[optB88-vdW] CaAuAgGe2 in I-4m2: density of states N(E) averaged over approximately EF ± 0.2 eV = 0.296 states/eV per atom
[WC] VNbWC3 in I4mm, No. 107, [100] axis strained by +1.5%, remaining dimensions unchanged: density of states N(E) averaged over approximately EF ± 0.2 eV = 0.485 states/eV per atom